Simulation summary

| Compound | Space group | Functional | DOS within ~0.2 eV of EF [states/eV per atom] |
|---|---|---|---|
| LaSiSn₂Zn | I4mm, tetragonal | r2SCAN-L | 0.370 |